Simulation summary

Task: estimate the PBEsol result for the (100) surface of HfZrAs4 [Pmn21] (7.3 Å film) (remark: doubtful).
Answer: density of states within about 0.2 eV of the Fermi level 0.239 states/eV per atom

Q: What does LDA give for the (11-20) NiPd surface [No. 166] (5.3 Å thin film)?
A: The density of states within about 0.2 eV of the Fermi level is 1.708 states/eV per atom, the spin polarisation near the Fermi level is -82.61 % and the largest spin moment on one atom is 0.936 μB.

Task: estimate the MS2 result for WC-type tantalum arsenide.
Answer: density of states within about 0.2 eV of the Fermi level 0.143 states/eV per atom

Q: What does revPBE give for the (001) face of Au (gold) (16.3 Å thin film)?
A: The density of states within about 0.2 eV of the Fermi level is 0.263 states/eV per atom.